Simulation summary

We ran transition-state theory on HSE06-D3(BJ)//r2SCAN+rVV10 with a ωB97M-V cluster correction on the etch step (*C)3Si• + BCl3(g) → (*C)3SiCl + BCl2(g) (the dangling bond taking Cl from BCl3) on H/4H-SiC(0001) at a coverage of one H on every surface Si site (periodic slab with a lateral area of 0.98 nm²) (remark: r2SCAN+rVV10 missed its lab check on barriers; on the hexagonally stacked one of this polytype's two terraces; semilocal DFT tends to lower or remove radicals' barriers) and found that its base-10 logarithm of the reaction rate in s⁻¹ per unoccupied site, starting from the gaseous reactant at 1 Torr and 25 °C is -4.6, its base-10 logarithm of the reaction rate in s⁻¹ per unoccupied site, starting from the gaseous reactant at 1 Torr and 250 °C is -1.7, its base-10 logarithm of the reaction rate in s⁻¹ per unoccupied site, starting from the gaseous reactant at 1 Torr and 600 °C is 0.0, its log₁₀ of the surface reaction rate constant k (s⁻¹) from the adsorbed state at 25 °C is 0.6, its log₁₀ of the surface reaction rate constant k (s⁻¹) from the adsorbed state at 250 °C is 5.6 and its log₁₀ of the surface reaction rate constant k (s⁻¹) from the adsorbed state at 600 °C is 8.3. When the reaction Zn-O-H* + TiCl4 → Zn-O-TiCl3* + HCl (next cycle's ligand exchange; following O-H* + ZnMe2 → O-ZnMe* + CH4 and then O-ZnMe* + H2O → O-Zn(OH)* + CH4; the grafted Zn is bonded to one O and one OH of the surface) on (101) face of α-cristobalite (SiO2) bearing 4.9 single silanols (≡Si–OH) per square nanometre (periodic cell with a 1.63 nm² cross section) is calculated with transition-state theory on RPBE//r2SCAN+rVV10 (remark: r2SCAN+rVV10 missed its lab check on barriers; other bonds change too), the base-10 logarithm of the forward reaction rate (s⁻¹ per vacant site) for the gaseous reactant at 1 Torr and 300 °C is -4.2 and the base-10 logarithm of the forward reaction rate (s⁻¹ per vacant site) for the gaseous reactant at 1 Torr and 400 °C is -3.4. When the ligand transfer F* + SiHCl(CH3)2 → H* + SiFCl(CH3)2, which hands H to a top La atom (originally bonded to 9 F) on LaF3 (0001) (lateral cell area of 1.33 nm²) is calculated with transition-state theory on ωB97M-V//r2SCAN+rVV10 (remark: r2SCAN+rVV10 missed its lab check on barriers; a higher saddle may lie on the way; a lower path may exist; the barrier may be largely the molecule's release from another site; the products lie above the transition state; the saddle covers only a later part of the step), the log10 of the rate per vacant site in s⁻¹ for barrier crossing from the gas phase, 1 Torr and 150 °C is -6.1, the log10 of the rate per vacant site in s⁻¹ for barrier crossing from the gas phase, 1 Torr and 250 °C is -5.0, the log10 of the rate per vacant site in s⁻¹ for barrier crossing from the gas phase, 1 Torr and 350 °C is -4.2, the log10 k (k in s⁻¹) at 150 °C, starting from the adsorbed state is -0.8, the log10 k (k in s⁻¹) at 250 °C, starting from the adsorbed state is 1.6 and the log10 k (k in s⁻¹) at 350 °C, starting from the adsorbed state is 3.2. When the etch step (*Ge)(*GeH)2GeBr + H2O(g) → (*Ge)(*GeH)GeBr(OH) + *GeH2 (H2O breaking the Ge-Ge chain bond) on (110) surface of germanium with every outermost atom terminated by a single hydrogen atom (periodic slab with a lateral area of 1.36 nm²) is calculated with transition-state theory on RPBE//r2SCAN+rVV10 (remark: r2SCAN+rVV10 missed its lab check on barriers), the base-10 logarithm of the reaction rate in s⁻¹ per unoccupied site, starting from the gaseous reactant at 1 Torr and 25 °C is -43.5, the base-10 logarithm of the reaction rate in s⁻¹ per unoccupied site, starting from the gaseous reactant at 1 Torr and 250 °C is -23.8 and the base-10 logarithm of the reaction rate in s⁻¹ per unoccupied site, starting from the gaseous reactant at 1 Torr and 600 °C is -13.1. We ran transition-state theory on r2SCAN+rVV10 on the etch step (*Ge)2(*SiH)Ge• + SF6(g) → (*Ge)2(*SiH)GeF + SF5(g) (the dangling bond taking F from SF6) on Si0.5Ge0.5(100)(2×1) with two H per dimer (one on each atom) (periodic slab with a lateral area of 1.22 nm²) (remark: this method missed its lab check on barriers; one random arrangement of the alloy; semilocal DFT tends to lower or remove radicals' barriers) and found that its base-10 logarithm of the reaction rate in s⁻¹ per unoccupied site, starting from the gaseous reactant at 1 Torr and 25 °C is 0.4, its base-10 logarithm of the reaction rate in s⁻¹ per unoccupied site, starting from the gaseous reactant at 1 Torr and 250 °C is 1.9, its base-10 logarithm of the reaction rate in s⁻¹ per unoccupied site, starting from the gaseous reactant at 1 Torr and 600 °C is 2.9, its log₁₀ of the surface reaction rate constant k (s⁻¹) from the adsorbed state at 25 °C is 7.1, its log₁₀ of the surface reaction rate constant k (s⁻¹) from the adsorbed state at 250 °C is 9.9 and its log₁₀ of the surface reaction rate constant k (s⁻¹) from the adsorbed state at 600 °C is 11.4. We ran transition-state theory on HSE06-D3(BJ)//r2SCAN+rVV10 on the reaction GeH4(g) + H* → GeH3* + H2(g) (exchange with a surface group; the molecule's H atom bonds to the surface group's H atom, and the rest of the molecule stays on the surface) at a surface N adatom on H-terminated InN(0001)-(2×2) with N adatoms (1.30 nm² slab cell) (remark: not checked against measurements) and found that its log₁₀ of the rate of crossing the barrier from the gas, per free site, in s⁻¹, at p = 1 Torr and T = 400 °C is -5.8, its log₁₀ of the rate of crossing the barrier from the gas, per free site, in s⁻¹, at p = 1 Torr and T = 550 °C is -4.2 and its log₁₀ of the rate of crossing the barrier from the gas, per free site, in s⁻¹, at p = 1 Torr and T = 700 °C is -3.0. When the reaction Si2H6(g) → SiH3* + SiH3* (dissociative adsorption; SiH3 goes to the Ga atom and SiH3 to the As atom) at a threefold atom at the trench's edge and the dimer atom that it bears (bare Ga and bare As) on clean GaAs(001)-β2(2×4) (2.55 nm² slab cell) is calculated with transition-state theory on rev-vdW-DF2//r2SCAN+rVV10 (remark: r2SCAN+rVV10 missed its lab check on barriers), the log₁₀ of the rate of crossing the barrier from the gas, per free site, in s⁻¹, at p = 1 Torr and T = 400 °C is -5.4, the log₁₀ of the rate of crossing the barrier from the gas, per free site, in s⁻¹, at p = 1 Torr and T = 550 °C is -4.0, the log₁₀ of the rate of crossing the barrier from the gas, per free site, in s⁻¹, at p = 1 Torr and T = 700 °C is -3.0, the log10 k (s⁻¹) for barrier crossing from the adsorbed state, 400 °C is 1.8, the log10 k (s⁻¹) for barrier crossing from the adsorbed state, 550 °C is 3.7 and the log10 k (s⁻¹) for barrier crossing from the adsorbed state, 700 °C is 5.1. When the reaction O-H* + Ge2H6 → O-GeH3* + GeH4 (first ligand exchange; GeH3 = germyl) on hydroxylated α-Al2O3(0001), with 15.3 bridging OH per nm² (1.37 nm² cell) is calculated with transition-state theory on RPBE//r2SCAN+rVV10 (remark: r2SCAN+rVV10 missed its lab check on barriers), the base-10 logarithm of the forward reaction rate (s⁻¹ per vacant site) for the gaseous reactant at 1 Torr and 100 °C is -31.2, the base-10 logarithm of the forward reaction rate (s⁻¹ per vacant site) for the gaseous reactant at 1 Torr and 200 °C is -24.3, the base-10 logarithm of the forward reaction rate (s⁻¹ per vacant site) for the gaseous reactant at 1 Torr and 300 °C is -19.8 and the base-10 logarithm of the forward reaction rate (s⁻¹ per vacant site) for the gaseous reactant at 1 Torr and 400 °C is -16.6. We ran transition-state theory on rev-vdW-DF2//r2SCAN+rVV10 on the reaction OH* + H2O2 → OOH* + H2O (surface group's replacement) on OH-covered a-InGaZnO4 with 6.9 OH sites per nm² (periodic cell with a 1.16 nm² cross section) (remark: not checked against measurements; a higher saddle may lie on the way; one patch of a glass that a learned potential made; the products lie above the transition state) and found that its base-10 logarithm of the forward reaction rate (s⁻¹ per vacant site) for the gaseous reactant at 1 Torr and 200 °C is 4.9, its base-10 logarithm of the forward reaction rate (s⁻¹ per vacant site) for the gaseous reactant at 1 Torr and 300 °C is 3.9, its base-10 logarithm of the forward reaction rate (s⁻¹ per vacant site) for the gaseous reactant at 1 Torr and 400 °C is 3.2, its log10 k for the surface reaction of the adsorbed reactant (k in s⁻¹, 100 °C) is 4.5, its log10 k for the surface reaction of the adsorbed reactant (k in s⁻¹, 200 °C) is 6.0 and its log10 k for the surface reaction of the adsorbed reactant (k in s⁻¹, 300 °C) is 7.0. We ran transition-state theory on HSE06-D3(BJ)//r2SCAN+rVV10 with a ωB97M-V cluster correction on the reaction O-H* + Si2Cl6 → O-Si(SiCl3)Cl2* + HCl (first ligand exchange; SiCl3 = trichlorosilyl) on Si(100)-(2×1) with one Si–OH and one Si–H on every dimer (same-side OH ordering along the row) (periodic cell with a 1.18 nm² cross section) (remark: r2SCAN+rVV10 missed its lab check on barriers; a higher saddle may lie on the way; a lower path may exist) and found that its base-10 logarithm of the forward reaction rate (s⁻¹ per vacant site) for the gaseous reactant at 1 Torr and 100 °C is 1.6, its base-10 logarithm of the forward reaction rate (s⁻¹ per vacant site) for the gaseous reactant at 1 Torr and 200 °C is 1.0, its base-10 logarithm of the forward reaction rate (s⁻¹ per vacant site) for the gaseous reactant at 1 Torr and 300 °C is 0.7, its base-10 logarithm of the forward reaction rate (s⁻¹ per vacant site) for the gaseous reactant at 1 Torr and 400 °C is 0.5, its log10 k for the surface reaction of the adsorbed reactant (k in s⁻¹, 100 °C) is 5.1 and its log10 k for the surface reaction of the adsorbed reactant (k in s⁻¹, 200 °C) is 6.6. We ran transition-state theory on HSE06-D3(BJ)//r2SCAN+rVV10 with a CCSD(T) cluster correction on the etch step (*N)2(*NH)SiCl + H2O(g) → (*N)2(*NH)Si(OH) + HCl(g) (H2O replacing Cl) on β-Si3N4(0001) with a mixed termination of 6.0 NH2 nm⁻² and 6.0 NH nm⁻² (periodic slab with a lateral area of 1.50 nm²) (remark: r2SCAN+rVV10 missed its lab check on barriers; the saddle may be that of another motion) and found that its base-10 logarithm of the reaction rate in s⁻¹ per unoccupied site, starting from the gaseous reactant at 1 Torr and 25 °C is -23.3, its base-10 logarithm of the reaction rate in s⁻¹ per unoccupied site, starting from the gaseous reactant at 1 Torr and 250 °C is -11.8, its base-10 logarithm of the reaction rate in s⁻¹ per unoccupied site, starting from the gaseous reactant at 1 Torr and 600 °C is -5.5, its log₁₀ of the surface reaction rate constant k (s⁻¹) from the adsorbed state at 25 °C is -19.1, its log₁₀ of the surface reaction rate constant k (s⁻¹) from the adsorbed state at 250 °C is -5.3 and its log₁₀ of the surface reaction rate constant k (s⁻¹) from the adsorbed state at 600 °C is 2.1. We ran transition-state theory on rev-vdW-DF2//r2SCAN+rVV10 on the reaction SbH3(g) → SbH2* + H* (dissociative adsorption; SbH2 goes to the Ga atom and H to the Sb atom) at two bonded surface atoms (bare Ga and bare Sb) on clean GaSb(110) surface (1.58 nm² slab cell) (remark: r2SCAN+rVV10 missed its lab check on barriers) and found that its log₁₀ of the rate of crossing the barrier from the gas, per free site, in s⁻¹, at p = 1 Torr and T = 400 °C is 0.4, its log₁₀ of the rate of crossing the barrier from the gas, per free site, in s⁻¹, at p = 1 Torr and T = 550 °C is 0.9, its log₁₀ of the rate of crossing the barrier from the gas, per free site, in s⁻¹, at p = 1 Torr and T = 700 °C is 1.2, its log10 k (s⁻¹) for barrier crossing from the adsorbed state, 400 °C is 7.7, its log10 k (s⁻¹) for barrier crossing from the adsorbed state, 550 °C is 8.6 and its log10 k (s⁻¹) for barrier crossing from the adsorbed state, 700 °C is 9.3. We ran transition-state theory on HSE06-D3(BJ)//r2SCAN+rVV10 on the etch step *NH + HCl(g) → Cl (on 1 Al) + *NH-H (HCl splitting its H-Cl bond) on AlN(10-10), with one F on each top Al and one H on each top N (0.93 nm² cell) (remark: not checked against measurements) and found that its base-10 logarithm of the reaction rate in s⁻¹ per unoccupied site, starting from the gaseous reactant at 1 Torr and 25 °C is -29.2, its base-10 logarithm of the reaction rate in s⁻¹ per unoccupied site, starting from the gaseous reactant at 1 Torr and 250 °C is -15.8, its base-10 logarithm of the reaction rate in s⁻¹ per unoccupied site, starting from the gaseous reactant at 1 Torr and 600 °C is -8.6, its log₁₀ of the surface reaction rate constant k (s⁻¹) from the adsorbed state at 25 °C is -26.5, its log₁₀ of the surface reaction rate constant k (s⁻¹) from the adsorbed state at 250 °C is -10.4 and its log₁₀ of the surface reaction rate constant k (s⁻¹) from the adsorbed state at 600 °C is -1.9. When the reaction Ge2H6(g) + H* → GeH3* + GeH4(g) (exchange with a surface group; the molecule's Ge atom gives one of its own H atoms to the leaving group, and takes the surface's) at a surface Sn atom next to Ge on H/Ge(001)-(2×1) (2.56 nm² slab cell) is calculated with transition-state theory on ωB97M-V//r2SCAN+rVV10 (remark: not checked against measurements; a lower path may exist), the log₁₀ of the rate of crossing the barrier from the gas, per free site, in s⁻¹, at p = 1 Torr and T = 300 °C is -8.9, the log₁₀ of the rate of crossing the barrier from the gas, per free site, in s⁻¹, at p = 1 Torr and T = 400 °C is -7.1, the log₁₀ of the rate of crossing the barrier from the gas, per free site, in s⁻¹, at p = 1 Torr and T = 500 °C is -5.7, the log10 k (s⁻¹) for barrier crossing from the adsorbed state, 300 °C is -1.5, the log10 k (s⁻¹) for barrier crossing from the adsorbed state, 400 °C is 0.8 and the log10 k (s⁻¹) for barrier crossing from the adsorbed state, 500 °C is 2.5. When the etch step HCl(g) → Cl (on 1 Ti) + H (on 1 O), with the surface's Ti-F formed (HCl splitting its H-Cl bond, starting over Ti and O) on fluorinated anatase TiO2 (001) surface bearing 4.7 terminal F/nm² (lateral cell area of 1.28 nm²) is calculated with transition-state theory on ωB97M-V//r2SCAN+rVV10 (remark: not checked against measurements), the log10 of the rate per vacant site in s⁻¹ for barrier crossing from the gas phase, 1 Torr and 25 °C is 2.6, the log10 of the rate per vacant site in s⁻¹ for barrier crossing from the gas phase, 1 Torr and 250 °C is 2.8, the log10 of the rate per vacant site in s⁻¹ for barrier crossing from the gas phase, 1 Torr and 600 °C is 3.1, the log10 k (k in s⁻¹) at 25 °C, starting from the adsorbed state is 9.3 and the log10 k (k in s⁻¹) at 250 °C, starting from the adsorbed state is 10.8. When the ligand transfer F* + HI → I* + HF, which hands I to a top Hf atom (originally bonded to 6 F) on glassy HfF4 (lateral cell area of 1.39 nm²) is calculated with transition-state theory on ωB97M-V//r2SCAN+rVV10 (remark: r2SCAN+rVV10 missed its lab check on barriers; one site of one small amorphous model; the products lie above the transition state), the log10 of the rate per vacant site in s⁻¹ for barrier crossing from the gas phase, 1 Torr and 150 °C is -1.0, the log10 of the rate per vacant site in s⁻¹ for barrier crossing from the gas phase, 1 Torr and 250 °C is -0.4, the log10 of the rate per vacant site in s⁻¹ for barrier crossing from the gas phase, 1 Torr and 350 °C is 0.0, the log10 k (k in s⁻¹) at 150 °C, starting from the adsorbed state is 4.8, the log10 k (k in s⁻¹) at 250 °C, starting from the adsorbed state is 6.3 and the log10 k (k in s⁻¹) at 350 °C, starting from the adsorbed state is 7.3. When the reaction GeH4(g) + H* → GeH3* + H2(g) (exchange with a surface group; the molecule's H atom bonds to the surface group's H atom, and the rest of the molecule stays on the surface) at a surface Ga atom on GaN (0001) face covered with adsorbed hydrogen (3/4 ML H, 1.05 nm² supercell) is calculated with transition-state theory on rev-vdW-DF2//r2SCAN+rVV10 (remark: not checked against measurements), the log₁₀ of the rate of crossing the barrier from the gas, per free site, in s⁻¹, at p = 1 Torr and T = 700 °C is 1.0, the log₁₀ of the rate of crossing the barrier from the gas, per free site, in s⁻¹, at p = 1 Torr and T = 900 °C is 1.4, the log₁₀ of the rate of crossing the barrier from the gas, per free site, in s⁻¹, at p = 1 Torr and T = 1100 °C is 1.8, the log10 k (s⁻¹) for barrier crossing from the adsorbed state, 700 °C is 7.1, the log10 k (s⁻¹) for barrier crossing from the adsorbed state, 900 °C is 7.9 and the log10 k (s⁻¹) for barrier crossing from the adsorbed state, 1100 °C is 8.5. When the ligand transfer F* + B(CH3)3 → CH3* + BF(CH3)2, which hands CH3 to a top Zr atom (originally bonded to 6 F) on β-phase ZrF4(100) (lateral cell area of 1.54 nm²) is calculated with transition-state theory on HSE06-D3(BJ)//r2SCAN+rVV10 (remark: r2SCAN+rVV10 missed its lab check on barriers; a lower path may exist; the products lie above the transition state), the log10 of the rate per vacant site in s⁻¹ for barrier crossing from the gas phase, 1 Torr and 150 °C is -4.1, the log10 of the rate per vacant site in s⁻¹ for barrier crossing from the gas phase, 1 Torr and 250 °C is -3.5, the log10 of the rate per vacant site in s⁻¹ for barrier crossing from the gas phase, 1 Torr and 350 °C is -3.0, the log10 k (k in s⁻¹) at 150 °C, starting from the adsorbed state is 4.5, the log10 k (k in s⁻¹) at 250 °C, starting from the adsorbed state is 5.6 and the log10 k (k in s⁻¹) at 350 °C, starting from the adsorbed state is 6.4. We ran transition-state theory on r2SCAN+rVV10 on the etch step *Ga + *OH + HCl(g) → *Ga-Cl + H2O(g) (HCl turning OH into H2O; once the site has reacted with 1 HCl) on bare β-Ga2O3(010) (1.37 nm² cell) (remark: not checked against measurements; a barrierless path may exist; the products lie above the transition state; the surface is metastable, as it has a lower form) and found that its base-10 logarithm of the reaction rate in s⁻¹ per unoccupied site, starting from the gaseous reactant at 1 Torr and 250 °C is 4.3, its base-10 logarithm of the reaction rate in s⁻¹ per unoccupied site, starting from the gaseous reactant at 1 Torr and 600 °C is 3.7, its log₁₀ of the surface reaction rate constant k (s⁻¹) from the adsorbed state at 25 °C is 9.5, its log₁₀ of the surface reaction rate constant k (s⁻¹) from the adsorbed state at 250 °C is 10.3 and its log₁₀ of the surface reaction rate constant k (s⁻¹) from the adsorbed state at 600 °C is 10.6. When the reaction O-ZnEt* + H2O → O-Zn(OH)* + C2H6 (co-reactant's ligand exchange; following O-H* + ZnEt2 → O-ZnEt* + C2H6; the grafted Zn is bonded to one O and one OH of the surface) on hydroxylated monoclinic HfO2(-111) with 2.3 terminal and 2.3 bridging OH/nm² (1.31 nm² slab cell) is calculated with transition-state theory on r2SCAN+rVV10 (remark: this method missed its lab check on barriers; a higher saddle may lie on the way), the log₁₀ of the rate of crossing the barrier from the gas, per free site, in s⁻¹, at p = 1 Torr and T = 400 °C is 4.9, the log10 k (s⁻¹) for barrier crossing from the adsorbed state, 100 °C is 0.7, the log10 k (s⁻¹) for barrier crossing from the adsorbed state, 200 °C is 3.4, the log10 k (s⁻¹) for barrier crossing from the adsorbed state, 300 °C is 5.1 and the log10 k (s⁻¹) for barrier crossing from the adsorbed state, 400 °C is 6.3. When the etch step CHF3(g) → CHF2 (on 2 Cu) + F (on 2 Cu) (CHF3 breaking its C-F bond) on bare Cu(110) (1.08 nm² cell) is calculated with transition-state theory on rev-vdW-DF2//r2SCAN+rVV10 (remark: not checked against measurements), the log10 of the rate per vacant site in s⁻¹ for barrier crossing from the gas phase, 1 Torr and 25 °C is -17.7, the log10 of the rate per vacant site in s⁻¹ for barrier crossing from the gas phase, 1 Torr and 250 °C is -8.6, the log10 of the rate per vacant site in s⁻¹ for barrier crossing from the gas phase, 1 Torr and 600 °C is -3.4 and the log10 k (k in s⁻¹) at 25 °C, starting from the adsorbed state is -9.1.